Relaxed structures from a DFT study of the aqueous equilibrium [Fe(C3H3O4)(H2O)5]⁺ ⇌ [Fe(C3H2O4)(H2O)4] + H2O + H⁺; ligand, in any protonation state: malonate

They can include metastable forms and fragments. Learned potentials proposed many of the starting structures.

A dissolved species (3 C, 1 Fe, 13 H and 9 O atoms, charge +1, quintet), relaxed in B3LYP-D4 in a continuum of water:
26
pbc="F F F"
Fe 0.168 0.927 0.909
O -1.142 -0.213 -0.204
C -1.237 -0.293 -1.474
O -1.093 0.669 -2.26
C -1.516 -1.68 -2.033
C -0.315 -2.588 -1.928
O 0.774 -2.284 -1.465
O -0.56 -3.799 -2.419
H -1.813 -1.632 -3.091
H -2.34 -2.154 -1.476
O 0.315 -0.599 2.441
O 1.814 -0.084 -0.11
O -1.366 1.894 2.091
O 1.643 2.167 1.894
O -0.022 2.481 -0.635
H -0.433 1.958 -1.38
H 2.551 1.822 1.901
H 2.29 0.463 -0.754
H -1.616 1.482 2.934
H -0.01 -0.379 3.329
H 1.456 2.42 2.813
H 1.472 -0.854 -0.62
H -1.275 2.842 2.281
H 0.831 2.796 -0.973
H 0.238 -4.358 -2.345
H 1.186 -1.005 2.575

A dissolved species (3 C, 1 Fe, 11 H and 8 O atoms, charge +1, quintet), relaxed in B3LYP-D4 in a continuum of water:
23
pbc="F F F"
Fe 0.352 0.179 0.743
O 1.202 -1.293 -0.362
C 0.849 -1.859 -1.455
O 1.498 -2.755 -2.012
C -0.488 -1.436 -2.089
C -0.763 0.039 -2.094
O -0.596 0.784 -1.131
O -1.236 0.49 -3.242
H -0.573 -1.844 -3.102
H -1.282 -1.892 -1.47
O -1.369 -1.029 1.306
O -0.653 1.819 1.727
O 1.344 -0.433 2.563
O 1.983 1.567 0.367
H -1.426 1.447 -3.176
H -1.565 -1.129 2.251
H -2.217 -0.817 0.884
H -1.624 1.779 1.737
H -0.43 2.71 1.411
H 1.952 0.194 2.986
H 0.794 -0.786 3.28
H 1.818 2.297 -0.251
H 2.429 1.967 1.13

A dissolved species (3 C, 1 Fe, 15 H and 10 O atoms, charge +1, quintet), relaxed in B3LYP-D4 in a continuum of water:
29
pbc="F F F"
Fe 1.05 0.126 -0.564
O -0.979 -0.191 0.41
C -1.959 0.624 0.507
O -1.956 1.788 0.054
C -3.21 0.144 1.238
C -3.279 -1.301 1.707
O -4.293 -1.753 2.22
O -2.202 -2.048 1.554
H -3.341 0.78 2.13
H -4.09 0.34 0.607
O 1.256 0.616 1.627
O -0.321 -0.639 -2.175
O 2.314 -0.336 -2.399
O 1.559 -1.913 -0.035
O 0.404 2.09 -1.096
O 3.144 1.126 -0.204
H -1.501 -1.473 1.087
H 0.492 0.229 2.084
H 2.039 0.26 2.076
H 0.036 -1.358 -2.721
H -1.125 -0.995 -1.764
H 3.266 -0.415 -2.233
H 2.237 0.318 -3.112
H 2.464 -2.076 0.274
H 0.981 -2.322 0.63
H -0.505 2.153 -0.682
H 0.927 2.829 -0.75
H 3.138 1.779 0.513
H 3.454 1.618 -0.981

A dissolved species (3 C, 1 Fe, 9 H and 7 O atoms, charge +1, quintet), relaxed in B3LYP-D4 in a continuum of water:
20
pbc="F F F"
Fe -0.572 0.721 -0.218
O -0.871 -0.195 1.504
C -0.258 -1.169 2.083
O -0.644 -1.687 3.135
C 1.054 -1.668 1.459
C 1.045 -1.83 -0.034
O 0.55 -1.024 -0.82
O 1.649 -2.924 -0.455
H 1.815 -0.895 1.674
H 1.373 -2.597 1.941
O -1.699 2.468 0.255
O -1.744 0.438 -1.92
O 1.121 1.895 -0.535
H 1.87 1.552 -1.05
H -2.517 2.664 -0.231
H -2.21 1.179 -2.34
H 1.057 2.843 -0.733
H -1.42 -0.129 -2.64
H -1.24 3.318 0.358
H 1.642 -2.961 -1.433

A dissolved species with 12 outer waters (3 C, 1 Fe, 37 H and 21 O atoms, charge +1, quintet), relaxed in B3LYP-D4 in a continuum of water:
62
pbc="F F F"
Fe -0.231 0.592 0.157
O -1.745 -0.268 -0.99
C -1.892 -0.14 -2.259
O -1.773 0.938 -2.871
C -2.234 -1.416 -3.018
C -1.302 -2.556 -2.678
O -0.114 -2.384 -2.392
O -1.854 -3.741 -2.743
H -2.168 -1.243 -4.103
H -3.269 -1.709 -2.788
O 0.185 -1.207 1.264
O 1.178 -0.168 -1.375
O -1.666 1.109 1.681
O 1.393 1.634 1.063
O -0.664 2.5 -0.957
H -1.083 2.132 -1.776
H 2.07 1.089 1.549
H 1.481 0.459 -2.083
H -1.469 0.702 2.553
H -0.035 -1.111 2.22
H 1.17 2.415 1.63
H 0.747 -0.92 -1.84
H -1.813 2.07 1.796
H 0.2 2.901 -1.211
H -1.194 -4.495 -2.539
H 1.113 -1.494 1.194
O 1.978 1.639 -3.23
H 2.087 2.38 -2.591
H 2.865 1.471 -3.582
O -0.217 -5.694 -2.207
H -0.669 -6.426 -1.759
H 0.387 -5.303 -1.534
O -1.734 3.814 1.17
H -2.401 4.503 1.034
H -1.471 3.486 0.275
O 3.182 0.032 2.28
H 4.087 0.378 2.297
H 3.191 -0.692 1.611
O 1.951 5.62 0.434
H 2.819 5.928 0.733
H 1.576 5.121 1.197
O 1.241 -3.98 -0.548
H 0.767 -3.365 -1.152
H 0.724 -3.957 0.274
O 0.723 3.962 2.286
H -0.222 4.019 1.995
H 0.718 4.086 3.247
O -3.054 -2.277 3.095
H -2.995 -2.325 2.107
H -2.978 -3.194 3.398
O 1.971 3.33 -1.099
H 2.037 4.217 -0.669
H 1.998 2.694 -0.351
O -2.943 -2.348 0.361
H -2.484 -1.609 -0.106
H -2.531 -3.153 0.013
O 2.867 -1.723 0.185
H 2.507 -2.61 -0.023
H 2.408 -1.124 -0.448
O -0.977 -0.655 3.654
H -0.695 -0.647 4.581
H -1.74 -1.289 3.588

A dissolved species with 12 outer waters (3 C, 1 Fe, 35 H and 20 O atoms, charge +1, quintet), relaxed in B3LYP-D4 in a continuum of water:
59
pbc="F F F"
Fe -0.38 0.22 0.175
O 0.532 -1.417 -0.753
C 0.486 -1.91 -1.93
O 1.199 -2.855 -2.319
C -0.538 -1.384 -2.943
C -0.963 0.049 -2.824
O -1.143 0.618 -1.748
O -1.187 0.67 -3.959
H -0.192 -1.599 -3.96
H -1.455 -1.983 -2.781
O -2.042 -0.954 0.797
O -1.414 2.146 0.575
O 0.299 0.189 2.197
O 1.39 1.422 -0.352
H -1.495 1.614 -3.753
H -1.984 -1.307 1.709
H -2.969 -0.669 0.601
H -1.411 2.376 1.537
H -0.906 2.85 0.105
H 1.265 0.362 2.305
H 0.004 -0.604 2.71
H 1.125 2.335 -0.599
H 2.016 1.47 0.408
O 2.849 1.033 1.935
H 3.261 1.675 2.532
H 3.479 0.267 1.862
O 0.018 3.688 -1.182
H -0.587 3.58 -1.951
H 0.205 4.636 -1.117
O -1.052 -1.887 3.235
H -0.552 -2.739 3.12
H -1.378 -1.882 4.147
O -1.187 2.278 3.273
H -0.566 1.54 3.079
H -0.635 2.987 3.637
O 0.433 -4.068 2.684
H 0.937 -4.421 3.432
H 1.104 -3.621 2.105
O 2.952 -4.433 -0.984
H 2.347 -3.85 -1.511
H 3.842 -4.241 -1.317
O 2.334 0.482 -2.822
H 2.028 0.788 -1.941
H 2.554 1.295 -3.298
O 4.316 -1.191 1.613
H 3.549 -1.797 1.434
H 4.721 -1.526 2.427
O 2.159 -2.754 1.035
H 2.544 -3.436 0.432
H 1.577 -2.231 0.43
O -3.614 2.375 -1.044
H -4.207 3.087 -0.757
H -2.886 2.353 -0.375
O -4.465 -0.111 -0.081
H -5.164 0.037 0.574
H -4.271 0.78 -0.455
O -1.935 3.07 -3.141
H -2.632 2.877 -2.463
H -2.317 3.727 -3.744
